Calculated properties

FeGa2Al6 [P-62m], spins up-up-down; LDA; total magnetic moment per atom 0.0 μB/atom
VHfNbS<sub>6</sub> [R3]; r2SCAN+D3(BJ); near-Fermi-level density of states (DOS, window half-width ≈ 0.2 eV) 0.399 states/eV per atom; spin polarization near the Fermi level 91.76 %; largest local spin magnetic moment μ<sub>spin</sub> 1.540 μ_B
Sr<sub>2</sub>Al<sub>2</sub>O<sub>5</sub> [Immm]; r2SCAN; reciprocal of the direction-averaged inverse hole effective mass 1.753 m_0
TlFeCl<sub>6</sub> [R-3], 120° spiral magnetic order; PBEsol; largest local spin magnetic moment μ<sub>spin</sub> 3.697 μ_B; total energy with respect to the ferromagnetically initialised state -44.47 meV per Fe atom
NpB<sub>6</sub> (neptunium hexaboride) [P4/mmm]; LDA; E<sub>f</sub> -0.2 eV per atom
HfZrMoTe<sub>6</sub> [P3m1]; rev-vdW-DF2; near-Fermi-level density of states (DOS, window half-width ≈ 0.2 eV) 0.421 states/eV per atom
Ru<sub>2</sub>VO<sub>6</sub> [P4<sub>2</sub>/mnm], at the lattice parameters of Ta<sub>2</sub>VO<sub>6</sub>; r2SCAN; elastic tensor component C<sub>33</sub> 207.5 GPa; elastic tensor component C<sub>44</sub> 96.02 GPa; Hill-averaged Poisson ratio 0.211; longitudinal sound velocity v<sub>l</sub> (polycrystalline) 6.462 km/s; speed of sound (shear waves, polycrystal) 3.909 km/s; θ<sub>D</sub> from the mean sound velocity 569.4 K
MgAuSb [F-43m], -2% biaxial strain in the (001) plane; HSEsol; average volume per atom 22 A^3/atom
Mg<sub>2</sub>Co<sub>2</sub>Sn [P4/mbm]; r2SCAN; near-Fermi-level density of states (DOS, window half-width ≈ 0.2 eV) 0.703 states/eV per atom; spin polarization near the Fermi level -49.82 %; largest local spin magnetic moment μ<sub>spin</sub> 1.408 μ_B
Cs<sub>2</sub>MgPbP<sub>2</sub> [P-4m2]; PET-OMat-S (machine-learned potential); elastic tensor component C<sub>44</sub> 6.64 GPa; Hill-averaged Poisson ratio 0.347
body-centered cubic molybdenum; r2SCAN-L; near-Fermi-level density of states (DOS, window half-width ≈ 0.2 eV) 0.620 states/eV per atom; mean Fermi velocity ⟨v<sub>F</sub>⟩ 7.832 10⁵ m/s
Ag<sub>2</sub>AuGa<sub>4</sub> [C2/m]; r2SCAN; bulk modulus 69 GPa